DFT results

We ran TASK on LaTl5Te4 (space group C2/m) and found that its theoretical min. direct gap is 2.271 eV.
When the (11-20) surface of BaMgAsH (space group P3m1) (4.5 Å film) is calculated with HSE, the theoretical min. direct gap is 2.347 eV.
When the rhombohedral Ba2AuP (11-20) surface (space group R-3m) (slab thickness = 4.6 Å) is calculated with r2SCAN+D3(BJ), the theoretical min. direct gap is 1.378 eV.
When Cd2OSe (space group I-42d) is calculated with HISS, the theoretical min. direct gap is 1.341 eV.
When orthorhombic K2CdO2 (space group Pbcn) is calculated with HSE, the theoretical min. direct gap is 2.742 eV.
We ran GW (G0W0@PBEsol) on the tetragonal Sr4PbSe5 (100) surface (space group I4/m) (slab thickness = 9.8 Å) and found that its theoretical min. direct gap is 3.083 eV.
We ran HISS on a (100) film of BeTl2SiTe4 (about 8 Å thick (on the ordered crystal's own axes)) and found that its theoretical min. direct gap is 1.296 eV.
We ran GGA-PBEsol on the (11-20) surface of hexagonal yttrium selenide fluoride (YSeF) (space group P63/mmc) (slab thickness = 5.9 Å) and found that its theoretical min. direct gap is 2.124 eV.
We ran GGA-PBEsol on the (100) surface of Pb3O4 (space group Pbam) (6.8 Å film) and found that its theoretical min. direct gap is 1.837 eV.
When monoclinic KGaSe2 (space group C2/c) is calculated with HSE, the theoretical min. direct gap is 3.383 eV.
When hafnon (hafnium(IV) silicate) is calculated with PBE0@PBE, the theoretical min. direct gap is 8.617 eV.
When the orthorhombic ordered Mg0.5Cd0.5S (100) surface (space group Pna21) (slab thickness = 10.6 Å) is calculated with HSEsol, the theoretical min. direct gap is 3.210 eV.
We ran DFT-LDA on the (110) surface of chalcopyrite GaAlAs2 (space group I-42d) (18.0 Å film) and found that its theoretical min. direct gap is 1.296 eV.
We ran HSE on the rhombohedral Pb3Sn2Se2Te3 (11-20) surface (space group R3m) (slab thickness = 4.4 Å) and found that its theoretical min. direct gap is 1.734 eV.
When the tetragonal Li2RaSnSe4 (100) surface (space group I-42m) (slab thickness = 10.7 Å) is calculated with HSE, the theoretical min. direct gap is 2.903 eV.
When Tl2ZrBr6 (space group C2/m) is calculated with optB88-vdW, the theoretical min. direct gap is 2.512 eV.
When the (11-20) surface of ZnGa4As4S (space group R3m) (7.9 Å film) is calculated with HISS+SOC, the theoretical min. direct gap is 2.363 eV.
When the monoclinic Ba2SbSnP (010) surface (space group P21/m) (slab thickness = 4.6 Å) is calculated with DFT-LDA, the theoretical min. direct gap is 0.347 eV.
When the (010) surface of monoclinic scandium sesquitelluride (Sc2Te3) (space group P21/m) (slab thickness = 6.1 Å) is calculated with HSE, the theoretical min. direct gap is 1.493 eV.
When the (010) surface of Ba4PI5 (space group C2/m) (9.7 Å film) is calculated with HSE, the theoretical min. direct gap is 2.432 eV.
We ran HSE on the (11-20) surface of Sc4C2SSe (space group P-6m2) (5.2 Å film) and found that its theoretical min. direct gap is 1.204 eV.
When the (11-20) surface of NaBeP (space group P-6m2) (9.1 Å film) is calculated with DFT-LDA, the theoretical min. direct gap is 0.998 eV.
We ran HSE on the (100) surface of orthorhombic potassium difluorodioxoiodate (KIO2F2) (space group Pca21) (slab thickness = 4.1 Å) and found that its theoretical min. direct gap is 5.875 eV.
When the trigonal HgGeSe (11-20) surface (space group P3m1) (slab thickness = 3.9 Å) is calculated with HSE, the theoretical min. direct gap is 1.758 eV.